Calculated properties

alpha-FeSO4 in Cmcm, at 300 K / r²SCAN+U / cubic forces at classical thermal displacements percent of harmonic 13 / four phonon percent of heat carrying phonons scattering 11 / tunnelling percent of conductivity 5
Lu2O3 in R-3c, at 300 K / r2SCAN meta-GGA / cubic forces at classical thermal displacements percent of harmonic 15 / four phonon percent of heat carrying phonons scattering 4 / tunnelling percent of conductivity 2
ZnAlCrO₄ in No. 74, at a temperature of 600 K / r²SCAN+U / cubic forces at classical thermal displacements percent of harmonic 20 / four phonon percent of heat carrying phonons scattering 6 / tunnelling percent of conductivity 5
ErBi₂O₄I in No. 123, at a temperature of 600 K / r2SCAN meta-GGA / cubic forces at classical thermal displacements percent of harmonic 22 / four phonon percent of heat carrying phonons scattering 17 / tunnelling percent of conductivity 13
YFeTeO₆ in No. 163, at a temperature of 600 K / r²SCAN+U / cubic forces at classical thermal displacements percent of harmonic 19 / four phonon percent of heat carrying phonons scattering 6 / tunnelling percent of conductivity 11
LaMoN₃ in No. 161, at a temperature of 300 K / r2SCAN meta-GGA / cubic forces at classical thermal displacements percent of harmonic 14 / four phonon percent of heat carrying phonons scattering 5 / tunnelling percent of conductivity 9
LiMnAs in No. 129, at a temperature of 300 K / r2SCAN meta-GGA / cubic forces at classical thermal displacements percent of harmonic 23 / four phonon percent of heat carrying phonons scattering 8 / tunnelling percent of conductivity 1
PtP₂S₆ in No. 146, at a temperature of 300 K / r²SCAN+rVV10 / cubic forces at classical thermal displacements percent of harmonic 15 / four phonon percent of heat carrying phonons scattering 5 / tunnelling percent of conductivity 0.00
olivine-type NaGdGeO₄, at a temperature of 300 K / r2SCAN meta-GGA / cubic forces at classical thermal displacements percent of harmonic 16 / four phonon percent of heat carrying phonons scattering 5 / tunnelling percent of conductivity 8
CsMn₄Cl₉ in No. 88, at a temperature of 300 K / r²SCAN+U+rVV10 / cubic forces at classical thermal displacements percent of harmonic 24 / four phonon percent of heat carrying phonons scattering 11 / tunnelling percent of conductivity 33
kagome Fe₃Sn₂, at a temperature of 300 K / r2SCAN meta-GGA / cubic forces at classical thermal displacements percent of harmonic 18 / four phonon percent of heat carrying phonons scattering 7 / tunnelling percent of conductivity 15
ZnAl₁₀O₁₆ in No. 160, at a temperature of 300 K / r2SCAN meta-GGA / cubic forces at classical thermal displacements percent of harmonic 11 / four phonon percent of heat carrying phonons scattering 2 / tunnelling percent of conductivity 6
Be₂PN₃ in No. 36, at a temperature of 600 K / r2SCAN meta-GGA / cubic forces at classical thermal displacements percent of harmonic 15 / four phonon percent of heat carrying phonons scattering 7 / tunnelling percent of conductivity 1
Ca₅VO₆ in No. 12, at a temperature of 300 K / r²SCAN+U / cubic forces at classical thermal displacements percent of harmonic 15 / four phonon percent of heat carrying phonons scattering 7
Fe₁₄O₁₅ in No. 2, at a temperature of 300 K / r²SCAN+U / cubic forces at classical thermal displacements percent of harmonic 19 / four phonon percent of heat carrying phonons scattering 5
Ba₂HBr₂F in No. 115, at a temperature of 300 K / r²SCAN+rVV10 / cubic forces at classical thermal displacements percent of harmonic 20 / four phonon percent of heat carrying phonons scattering 18 / tunnelling percent of conductivity 3